Calculated properties

Calculations on initially bare Si(100), with buckled dimers (p(2×2)), after adsorbing 3.4 HBr per nm² (1.18 nm² cell) with r2SCAN+rVV10 (remark: from a provisional projection) yield a Br-Si ICOHP (avg.), added Br attached to 1 Si of -6.23 eV and an average covalent bond order ICOBI between Br and Si for newly added Br bonded to 1 Si of 0.91.
Calculations on siloxane-bridged α-quartz SiO2(0001) with 2.8 HBr/nm² adsorbed on the bare surface (1.44 nm^2 surface supercell) with r2SCAN+rVV10 (remark: a rebuilt layer, which a real surface needn't reach; from a provisional projection) yield a Br-Si ICOHP (avg.), added Br attached to 1 Si of -7.55 eV and an average covalent bond order ICOBI between Br and Si for newly added Br bonded to 1 Si of 0.96.
With r2SCAN+rVV10, we obtain for a rearranged NH2- and NH-terminated amorphous Si3N4 surface in which 2.6 NH2 groups per nm² have been replaced by bromine (1.16 nm^2 surface supercell) (remark: from a provisional projection; one patch of a glass that a learned potential made) a Br-Si ICOHP (avg.), added Br attached to 1 Si of -6.35 eV and an average covalent bond order ICOBI between Br and Si for newly added Br bonded to 1 Si of 0.83.
Calculations on (100)-(2×1) Si0.5Ge0.5 with a single H on each dimer atom, after trading 1.6 H per nm² for Br (1.23 nm^2 surface supercell) with r2SCAN+rVV10 (remark: from a provisional projection; one random arrangement of the alloy) yield a Br-Si ICOHP (avg.), added Br attached to 1 Si of -6.15 eV and an average covalent bond order ICOBI between Br and Si for newly added Br bonded to 1 Si of 0.90.